First-principles data

1. C10H24Ga2I6P2 [P-1]: r²SCAN+rVV10 electron effective mass 2.40 m0
2. NaAgCl4 [P2_1/c]: r²SCAN+rVV10 electron effective mass 1.50 m0
3. orthorhombic perovskite NdTiO3: r²SCAN+U electron effective mass 2.40 m0
4. Ba2ZnF6 [P2_1/c]: r²SCAN electron effective mass 0.54 m0
5. BaMoAsO6 [P312]: r²SCAN+U electron effective mass 7.20 m0
6. Rb2SeS3 [C2/c]: r²SCAN+rVV10 electron effective mass 1.00 m0
7. Cs2PCl7 [Fm-3m]: r²SCAN+rVV10 electron effective mass 0.45 m0
8. K2Mo2O3(O2)4·4H2O [P-1]: r²SCAN electron effective mass 40.00 m0
9. NaPuTeSe [R3m]: r²SCAN+rVV10 electron effective mass 13.00 m0
10. C6H12N4O6 [P21/c]: r²SCAN+rVV10 electron effective mass 2.60 m0
11. KTl2MnCl6 [P-1]: r²SCAN+U+rVV10 electron effective mass 8.10 m0
12. HfF4·3H2O [P2_1/c]: r²SCAN+rVV10 electron effective mass 5.50 m0
13. K5Te3 [I4/m]: r²SCAN+rVV10 electron effective mass 0.24 m0
14. BeInF3 [Pnma]: r²SCAN electron effective mass 0.55 m0
15. CrV3O8 [Cm]: r²SCAN+U electron effective mass 2.40 m0
16. MgNiNpO6 [C2/c]: r²SCAN+U electron effective mass 29.00 m0